Calculated properties

| formula | case | functional | remark | relative energy of substitutional P, referenced to the most stable P state there [eV] | energy difference between the substitutional P–vacancy pair on Rh sites and the most stable state of P there [eV] | energy penalty for P as an interstitial or interstitialcy relative to its most stable state there [eV] |
|---|---|---|---|---|---|---|
| P diffusion along the coincidence interface of Rh(111) with Al-terminated α-Al2O3(0001) | matched at 3:1 surface cells, rotated by 30°, Al2O3 strained by -2.2% and -2.2% | r2SCAN | this method missed its lab check; an idealized interface; the cell's two interfaces act on each other across the thin layer | 0.00 | 0.66 | 1.00 |